Compound; Symmetry; System; Method; Result
Ni2In-type MnNiGe(10-12) slab; -; -; r2SCAN meta-GGA; surface energy 1.18 J/m²
FeS; Fmmm, No. 69; double counting: fixed, bands: r2scan, kelvin: 600; r²SCAN+DMFT at 600 K with a fixed double counting; magnetic-ion PDOS normalized to the total DOS at the poorer DMFT gap edge (0 when the gap is absent or determined by a wide band) 0.00 %
RuSiO5; P1, No. 1; -; r²SCAN+rVV10; magnetic moment 0.02 μB/atom
BeSb2; P42/ncm, No. 138; -; r²SCAN+rVV10; "mass density 5.17 g/cm^3; cohesive energy 3.06 eV/atom"
LiBaAs(11-23) slab; P-6m2, No. 187; -; r2SCAN meta-GGA; surface energy 0.64 J/m²
ZrReN2(111) slab; Pnma, No. 62; -; DFT (PBEsol); work function 3.59 eV
Sr3MgIrO6; R-3c, No. 167; -; r2SCAN meta-GGA; "mass density 6.41 g/cm^3; cohesive energy 5.34 eV/atom"
Ba4Mn2TaSbO11F; Cmc21, No. 36; -; HSE06 hybrid DFT; calculated E_gap 1.36 eV
CuReN2; P63/mmc, No. 194; -; r2SCAN meta-GGA; volume per atom 10.7 A^3/atom
Sc3In2N5; Pm, No. 6; -; r2SCAN meta-GGA; "mass density 5.57 g/cm^3; energy above the convex hull of competing phases 90 meV atom⁻¹; cohesive energy 5.34 eV/atom; N(E_F) 0.01 per eV per atom"
CaMgMo2N4; P63/mmc, No. 194; -; r2SCAN meta-GGA; compression modulus 247 GPa
Nb3Co5B2; P4/mbm; -; r2SCAN meta-GGA; calculated E_gap 0.00 eV
LaCoC; P4/mmm; -; r2SCAN meta-GGA; volume per atom 17.9 A^3/atom
Mg4V3O7; I4/mmm, No. 139; -; r²SCAN+U; "mass density 4.43 g/cm^3; energy above the convex hull of competing phases 17 meV atom⁻¹"
InWO3; P-1; -; r2SCAN meta-GGA; formation enthalpy -1.85 eV/atom
ZnCr4N3; Cmcm, No. 63; -; r2SCAN meta-GGA; magnetic moment 0.00 μB/atom